Formula  Symmetry  System  Theory  Remark  Result
amorphous oxide with a metal composition of In:Ga:Zn = 5:1:3  -  Ga atom (bonded to 4 O; 2.61 Å from the defect) at interstitial H (charge +1; as a hydroxyl; nearest metals In at 2.3 Å, In at 2.5 Å, In at 2.6 Å, Ga at 2.6 Å and In at 3.2 Å)  r²SCAN  not checked against measurements; a learned potential made the glass; without the cell's charged background, about 0.2 eV higher per unit of positive charge; with the core hole its sign may differ  initial-state contribution to the Ga 1s binding energy shift from the average over Ga atoms in the defect-free film -0.07 eV; defect-induced initial-state shift in the Ga 1s binding energy of the same atom 0.08 eV
clean Ru(0001) surface  -  inhibitor layer of butylamine (bound by BuNH2 → C4H10N* + ½ H2), 1.57 nm² cell  optB88-vdW//r2SCAN+rVV10  r2SCAN+rVV10 missed its lab check on layers' densities and losses  reaction energy per molecule for raising the grafting density from 0 to 0.6 nm⁻² -1.18 eV; reaction energy per molecule for raising the grafting density from 0.6 to 1.3 nm⁻² -1.02 eV; reaction energy per molecule for raising the grafting density from 1.3 to 1.9 nm⁻² -0.86 eV; reaction energy per molecule for raising the grafting density from 1.9 to 2.5 nm⁻² -0.78 eV; reaction energy per molecule for raising the grafting density from 2.5 to 3.2 nm⁻² -0.13 eV
CHC adlayer on the Mo/Si-terminated (110) surface of tetragonal MoSi2  -  1.25 nm² cell  r2SCAN+rVV10//rev-vdW-DF2  not checked against measurements; at best metastable in rev-vdW-DF2; lies above a mixture of thinner and denser layers in rev-vdW-DF2  mean reaction energy per adsorbate for forming the adlayer from CH4(g) and H2(g), at 7.2 nm⁻² 4.02 eV
gas-phase Br-loss channel [InFBr]⁺ → [InF]⁺ + Br  -  -  ωB97M-V//ωB97X-D3(BJ)  not checked against measurements  energy change on dissociation at 0 K 2.89 eV
SrTiO3  Pm-3m  cleavage on the (100) plane, cubic perovskite structure, cut between atomic planes 1.95 Å apart, with Sr and O outermost on one side and Ti and O on the other  r2SCAN+rVV10 on r2SCAN geometries  not checked against measurements; in r2SCAN the structure is unstable, or nearly so, even before it's strained  σ_max of the rigid traction–separation curve (estimated at the r²SCAN peak position) 22.4 GPa
H-covered Si(001)-2×1, with one P atom as the first atom's partner in its dimer  -  reaction H* + H* → H2(g) (recombinative desorption) at neighbouring atoms of two dimers in one row (Si-H and Si-H), no H on P, 2.36 nm² cell  r2SCAN+rVV10  -  R(H-H) in the transition-state geometry, new bond 0.80 Å; TS bond length of the shorter of the two Si–H bonds that are cleaved 2.31 Å; TS bond length of the longer of the two Si–H bonds that are cleaved 2.31 Å; lower bound on the TS imaginary frequency 279 cm⁻¹
non-polar orthorhombic (Pbcn) Hf0.5Zr0.5O2 with Y on 12.5% of the cation sites and Ta on 12.5% of the cation sites  -  stress-free, one quasi-random Hf12Zr12Y4Ta4O64 cell  HSE06 on r2SCAN+rVV10 geometries  not checked against measurements  energy of the highest filled state with respect to the polar Pca2_1 phase's, with the anions as the alignment reference -0.31 eV; conduction band minimum relative to that of the polar Pca21 phase (aligned at the anions) 0.28 eV
low-cristobalite SiO2(101) (single-silanol coverage: 4.9 nm⁻²)  -  band of the Si-O stretch of OH bonded to Si (mixed with the bend of OH bonded to Si; motion of the slab's own bonds; 4 modes per cell) at the reacting site before the step O-H* + Si(nPr)(OMe)3 → O-Si(nPr)(OMe)2* + MeOH, 1.6 nm² cell  rev-vdW-DF2  such values missed their lab check in r2SCAN+rVV10  intensity-weighted band center in the harmonic approximation 883 cm⁻¹
bare NiAl (110) substrate  -  C atom (bonded to 2 H and O, and to Ni of the surface) of intact adsorbed HCHO, coverage 1.08 per nm²  RPBE ΔSCF on r2SCAN+rVV10 geometries  its lab check passed, but had no case like this  C 1s BE (vs. EF, one-point calibration to experiment) 284.44 eV
cyclo[C(CH3)CH2CH2CH2CH]* → cyclo[C(CH3)CH2CH2CHCH]* + H* on Al/Sc-terminated Al3Sc(111)  -  -  r2SCAN+rVV10//rev-vdW-DF2  not checked against measurements  ΔrE for separately adsorbed species -0.16 eV
the gas-phase dissociation PCl2(SMe) → PCl2 + SMe  -  -  ωB97M-V//ωB97X-D3(BJ)  not checked against measurements  energy required to break the bond at T = 0 K 2.68 eV
SiHMe3 adsorbed on Si(111), with one H on each top Si atom  -  coverage 0.87 per nm², intact  r2SCAN+rVV10  -  distortion energy of the surface on adsorption 0.00 eV; energy cost of distorting the adsorbate from its free geometry to its adsorbed geometry 0.00 eV; interaction energy of adsorbate and substrate frozen in their adsorbed geometries -0.25 eV; change in nonlocal dispersion energy on adsorption -0.22 eV
tungsten aluminium boride MAB phase  -  -  r2SCAN+SOC + Boltzmann transport  the same calculation in r2SCAN missed its lab check  electron-phonon resistivity at 373 K along [100] 18.5 μΩ·cm; electron-phonon resistivity at 373 K along [010] 90.1 μΩ·cm; phonon-limited electrical resistivity along c at 373 K 32.4 μΩ·cm; direction-averaged phonon-limited resistivity at 373 K 31.3 μΩ·cm
interstitial N2 in a-InGaZnO with In:Ga:Zn = 4:1:1  -  Fermi level at the conduction band minimum, against N2 gas  HSE06 (relaxed in HSE06)  a learned potential made the glass; not checked against measurements; without dispersion  σ(E_f) across void-adjacent sites for q = 0 0.33 eV
Sc6Pb5  Ibam  r2SCAN structure, axes c < a < b  r2SCAN + Boltzmann transport with a constant mean free path  not checked against measurements  transverse orbital magnetoresistance Δρ/ρ at Bλ = 100 T nm (averaged over three axes) 4.5 %; transverse orbital magnetoresistance Δρ/ρ at Bλ = 1000 T nm (averaged over three axes) 97 %; orbital contribution to the longitudinal magnetoresistance at Bλ = 100 T nm, averaged over x, y and z 1.9 %; orbital contribution to the longitudinal magnetoresistance at Bλ = 1000 T nm, averaged over x, y and z 25 %
hexagonal molybdenum monocarbide  #187  Ru_{i} diffusion  PBEsol on r2SCAN geometries  not checked against measurements  migration barrier within the (001) plane 1.27 eV; upper bound on the migration barrier for three-dimensional diffusion 3.25 eV; formation energy of the highest transition state for Ru migration, referenced to bulk Ru 10.23 eV